{"compound": "In4B4P2Sb5As", "space_group": "No. 42", "method": "DFT (LDA)", "remark": "doubtful: it includes the strain energy of another functional's geometry", "ΔE_mix vs. P-4m2 In2B2PSb3 and P-4m2 In2B2PAs3 [meV atom⁻¹]": 0.020}